Simulation summary

GGA-PBEsol run on ReFePt (P3m1, no. 156) (remark: not the ground state) finished: volume per atom = 13.5 Å^3/atom
GGA-PBEsol run on MgZn2S2Te (Imm2, no. 44), -2.4% uniaxial strain along [100] finished: frequency of the lowest Γ-point optical mode (negative values denote imaginary frequencies) = 51.73 cm^-1, average lattice thermal conductivity at 300 K = 8.100 W m-1 K-1, orientation-averaged phonon thermal conductivity at 300 K for isotopically pure material = 8.408 W m-1 K-1
r²SCAN run on Sr2Sn3O8 (C2/m) finished: volume per atom = 14.9 Å^3/atom
r2SCAN+D3(BJ) run on Ca2PbBr6 (C2/m, no. 12), +2.4% biaxial strain in the (001) plane, other dimensions held (remark: without LO-TO splitting) finished: top zone-centre optical mode = 222 cm^-1
PET-MAD-S 1.6+D3(BJ) (machine-learned potential) run on Fr2AgAsCl6 (Fm-3m, no. 225), -2.4% biaxial strain in the (001) plane finished: volume per atom = 26.9 Å^3/atom
r²SCAN run on Ga2BiPO8 (Cmmm, no. 65) (remark: without LO-TO splitting) finished: top zone-centre optical mode = 812 cm^-1
PET-OMat-S (machine-learned potential) run on Ag3TaS2Te2 (C2, no. 5), on the lattice of Ag3BiS2Te2 (remark: without LO-TO splitting) finished: top zone-centre optical mode = 368 cm^-1
HSE06 run on YPd (Cmcm, no. 63), -2.4% uniaxial strain along [010] finished: electronic density of states near the Fermi level (within about 0.2 eV) = 0.536 states/eV per atom, average Fermi velocity = 5.565 10⁵ m/s, strain energy = 3.243 meV per atom, tension-positive uniaxial stress = -1.991 GPa
GGA-PBEsol run on vacancy-ordered double perovskite Cs2PbCl6 (Fm-3m) finished: frequency of the lowest Γ-point optical mode (negative values denote imaginary frequencies) = 44.57 cm^-1
PET-MAD-S 1.6 (machine-learned potential) run on K2TeCl4 (I4/mmm, no. 139) finished: B0 = 14 GPa
HSE06 run on Cd2STe (I41/amd, no. 141) finished: volume per atom = 24.2 Å^3/atom
HSE06 run on Ga2NP (P3m1, no. 156) (remark: doubtful: the average over energy may be far from the value at the Fermi level itself, and can even change the other way) finished: electronic density of states near the Fermi level (within about 0.2 eV) = 0.042 states/eV per atom
r²SCAN run on Sc2InYN4 (C2/m) finished: electron band mass = 0.43 m0
r²SCAN run on Ga2Al2N3As (P3m1, no. 156), +3% biaxial strain in the (0001) plane (remark: without LO-TO splitting) finished: top zone-centre optical mode = 714 cm^-1
r²SCAN run on AuGeSb (P213, no. 198) (remark: doubtful) finished: electronic density of states near the Fermi level (within about 0.4 eV) = 0.336 states/eV per atom
GGA-PBEsol run on La6TlIn3 (Pmm2, no. 25) finished: B0 = 46 GPa
LDA run on Cs4ZnP2 (R-3m) finished: formation energy per atom = -0.44 eV per atom
r²SCAN run on Sr2LuPO6 (Fm-3m), started as C2/m finished: ΔE relative to Fm-3m = 0.00 meV per atom
PET-MAD-S 1.6+D3(BJ) (machine-learned potential) run on Mg2HgZn2Se5 (I-4m2, no. 119) finished: formation energy per atom = -0.97 eV per atom
r²SCAN run on HgBe3S3Se (R3m) finished: frequency of the lowest Γ-point optical mode (negative values denote imaginary frequencies) = 35.78 cm^-1
HSE12s+SOC run on ZrReSn2S8 (C2/m, no. 12) finished: computed band-gap energy = 0.00 eV
vdW-DF-C09 run on Ba4Cu (Pm-3m), on the lattice of Ba4Pt finished: frequency of the lowest Γ-point optical mode (negative values denote imaginary frequencies) = 23.97 cm^-1
PET-OMat-S (machine-learned potential) run on YHfN2 (R-3m, no. 166) (remark: without LO-TO splitting) finished: top zone-centre optical mode = 535 cm^-1
PET-OMat-S (machine-learned potential) run on Na2TaBiO6 (R3), +1.6% biaxial strain in the (0001) plane finished: volume per atom = 13.2 Å^3/atom